DFT results

1. ZrRuNiIn (F-43m), (110) surface, 9.0 Å film: BEEF-vdW (remark: doubtful: it includes the strain energy of another functional's geometry) surface energy γ 1.48 J/m2
2. Ti5Pd3 (P4/mmm), (110) surface, 8.2 Å film: GGA-PBEsol surface energy γ 2.12 J/m2
3. BaSiSe3 (C2/m), (001) surface, 10.7 Å film: r²SCAN surface energy γ 0.16 J/m2
4. Zr$_{6}$GeBi$_{2}$(10-10) surface (No. 189), 19.8 Å film: HSE (remark: doubtful: it includes the strain energy of another functional's geometry) surface energy γ 1.39 J/m2
5. Ti$_{2}$V$_{2}$GaS$_{8}$(110) surface (No. 44), 14.5 Å film: HSE (remark: doubtful: it includes the strain energy of another functional's geometry) surface energy γ 0.30 J/m2
6. PdAu$_{4}$In(100) surface (No. 12), 17.4 Å film: r²SCAN surface energy γ 1.03 J/m2
7. BeCdSe2 (Pmc21), (010) surface, 13.9 Å film: r²SCAN+D3(BJ)-ATM surface energy γ 0.55 J/m2
8. ZrCoSi(100) surface (No. 129), 5.6 Å film: GGA-PBEsol surface energy γ 2.59 J/m2
9. U$_{2}$N$_{2}$Te(101) surface (No. 139), 11.0 Å film: PBEsol+SOC surface energy γ 1.31 J/m2
10. CsAuF$_{6}$ (cesium hexafluoroaurate) (No. 148), (11-20)-oriented surface, 8.0 Å film: GGA-PBEsol surface energy γ 0.07 J/m2
11. SrNiSi(110) surface (No. 198), 8.8 Å film: HSEsol (remark: doubtful: it includes the strain energy of another functional's geometry) surface energy γ 1.12 J/m2
12. Mo$_{5}$Pt$_{4}$(110) surface (No. 139), 5.9 Å film: optPBE-vdW (remark: doubtful: it includes the strain energy of another functional's geometry) surface energy γ 2.15 J/m2